Ni5In(100) surface in No. 65, 5.5 Å thick film; DFT (r2SCAN); D(E) averaged from about 0.2 eV below to about 0.2 eV above E_F: 0.961 states/eV per atom; spin polarization near E_F: -65.69 %; maximum atom-resolved spin moment: 0.835 Bohr magnetons
LaRhBN in P4/nmm, (001) surface, 7.5 Å film; MS0; D(E) averaged from about 0.2 eV below to about 0.2 eV above E_F: 0.288 states/eV per atom
ordered MoP1.5As0.5 in No. 8; hybrid DFT (HSE06); D(E) averaged from about 0.2 eV below to about 0.2 eV above E_F: 0.116 states/eV per atom
Hf2TiMoN2(010) surface in No. 38, 7.5 Å thick film; TM; D(E) averaged from about 0.2 eV below to about 0.2 eV above E_F: 0.724 states/eV per atom
Mg3Y2Sc in No. 123; hybrid DFT (HSE06); D(E) averaged from about 0.2 eV below to about 0.2 eV above E_F: 0.835 states/eV per atom
FeAuZn(101) surface in No. 129, 11.3 Å thick film; DFT (r2SCAN); D(E) averaged from about 0.2 eV below to about 0.2 eV above E_F: 0.480 states/eV per atom; maximum atom-resolved spin moment: 3.121 Bohr magnetons
Li2PtAl(110) surface in No. 216, 12.7 Å thick film; DFT (r2SCAN); D(E) averaged from about 0.2 eV below to about 0.2 eV above E_F: 0.360 states/eV per atom
Rh3Ga, (111) film, about 13 Å thick; rev-vdW-DF2; D(E) averaged from about 0.2 eV below to about 0.2 eV above E_F: 1.284 states/eV per atom
Pt4Ni4Ga in I4/mmm, (100) surface, 7.8 Å film; DFT (r2SCAN); D(E) averaged from about 0.2 eV below to about 0.2 eV above E_F: 0.830 states/eV per atom; spin polarization near E_F: -56.94 %; maximum atom-resolved spin moment: 0.855 Bohr magnetons
Fe2PtPdNi2(110) surface in No. 123, 3.7 Å thick film; hybrid DFT (HSE06); D(E) averaged from about 0.2 eV below to about 0.2 eV above E_F: 0.340 states/eV per atom; maximum atom-resolved spin moment: 3.423 Bohr magnetons
Nb4B2SnAs(11-20) surface in No. 187, 6.6 Å thick film; DFT-PBEsol; D(E) averaged from about 0.2 eV below to about 0.2 eV above E_F: 0.603 states/eV per atom
BaCuBiAs(100) surface in No. 129, 8.7 Å thick film; vdW-DF2; D(E) averaged from about 0.2 eV below to about 0.2 eV above E_F: 0.419 states/eV per atom